Computed values

GGA-PBE predicts that Al₃Ag in Pm3̄m, #221 has a lattice constant a of 4.075 Å, a density of 4.633 g/cm³, a mean distance to the nearest neighbour of 2.882 Å and a mean distance from Ag to its 12 nearest neighbours of 2.882 Å.

GGA-PBEsol predicts that PbSn4Se5 in I4/mmm has a bulk modulus of 56 GPa.

GGA-PBEsol predicts that Co7Cu3 in Amm2 has a density of states within about 0.4 eV of the Fermi level of 0.911 states/eV per atom, a spin polarisation near the Fermi level of -55.89 % and a largest spin moment on one atom of 1.644 μB.

LDA gives the (112̄0) face of TiMoNH in R3m, #160 (7.4 Å thick) (remark: doubtful: it includes the strain energy of another functional's geometry) a surface energy of 2.9 J/m2.

GGA-PBEsol predicts that a Ba-for-Cs substitution in CsKSBr₃I₃ in R3m, #160 (1 of 4 replaced) has a lattice constant a of 7.554 Å, a lattice constant c of 18.60 Å, a mean distance from the doped site to its 12 nearest neighbours of 3.648 Å and a change in volume per atom of -3.312 %.

GGA-PBE gives an As-for-S substitution in MnS in Cmc2₁, #36 (1 of 16 replaced) a net spin moment of the cell of 1 μB and a largest spin moment on one atom of 3.866 μB.

GGA-PBEsol predicts that the (100) face of rutile CrO₂ in P4₂/mnm, #136 (8.8 Å thick) has a work function of 6.0 eV.

PBEsol+SOC predicts that the (111) face of fluorite-type PtAl₂ (6.8 Å thick) (remark: doubtful: it includes the strain energy of another functional's geometry) has a surface energy of 1.3 J/m2.

GGA-PBE predicts that Al₃GaO₆ in Cm, #8 (remark: doubtful: it includes the strain energy of another functional's geometry) has an energy of mixing from Ga2O3 and Al2O3 in the C2/m structure of 2.071 meV/atom.

GGA-PBEsol predicts that the (110) face of MnCoNi₂ in F4̄3m, #216 (5.9 Å thick) has a spin polarisation near the Fermi level of -48.60 % and a largest spin moment on one atom of 3.388 μB.

GGA-PBEsol predicts that the (100) face of Au₄O₃S₃ in C2, #5 (8.6 Å thick) (remark: doubtful: it includes the strain energy of another functional's geometry) has a surface energy of 1.1 J/m2.

PET-OMat-S (machine-learned potential) gives the (110) face of L10 CuNi (15.7 Å thick) a surface energy of 2.0 J/m2.

PET-OMat-S+D3(BJ) (machine-learned potential) predicts that Mg₄Zn₄Te₅Se₃ in Pm, #6 has a shear modulus (Hill average) of 14.41 GPa, a Young's modulus (Hill average) of 39.10 GPa, a highest zone-centre vibration of the computed cell of 317.4 cm⁻¹ and an energy of mixing from MgZnSe2 and MgZnTe2 in the P3m1 structure of 30.47 meV/atom.

SevenNet-l3i5 (machine-learned potential) gives V₄Co₂Ni₂SiGe₃ in Fmm2, #42 a volume of 14 Å³/atom.

GGA-PBE gives a neutral Ge vacancy in Ni6GeSi in P4/mmm (32-atom cell, from the pure elements) a formation energy of 3.0 eV.

GGA-PBE gives neutral C on the N site (site 1 of 2) in Ta₆CN₂ in P312, #149 (27-atom host supercell) a density of states within about 0.4 eV of the Fermi level of 0.305 states/eV per atom.

r²SCAN gives a neutral interstitial O atom in HfN in P6₃/mmc, #194 (36-atom host supercell) (remark: doubtful: the average over energy may be far from the value at the Fermi level itself, and can even change the other way) a density of states within about 0.4 eV of the Fermi level of 0.220 states/eV per atom.

GGA-PBEsol predicts that the (100) face of InAl₂Sb₃ in I4̄m2, #119 (6.7 Å thick) has a surface energy of 0.6 J/m2.

GGA-PBE gives δ-TiH2 in Fm-3m a density of states within about 0.2 eV of the Fermi level of 0.582 states/eV per atom and a mean Fermi velocity of 1.897 10⁵ m/s.

PET-OMat-S (machine-learned potential) predicts that the (0001) face of Zr₃CN in R3̄, #148 (15.8 Å thick) has a surface energy of 2.6 J/m2.

r²SCAN gives chalcopyrite CdGeAs₂ a volume of 25 Å³/atom.

GGA-PBE gives Hf₄Zr₂C₅N in Pm, #6 a density of states within about 0.4 eV of the Fermi level of 0.159 states/eV per atom.

GGA-PBE gives a neutral vacancy on the P sublattice in Ta₂AsP in Imm2, #44 (36-atom host supercell) a density of states within about 0.4 eV of the Fermi level of 0.298 states/eV per atom.

LDA gives Sb substituting for Te in Hf2SSe2Te in P3m1 (1 in 4) (remark: doubtful: it includes the strain energy of another functional's geometry) a substitution energy of 1.2 eV.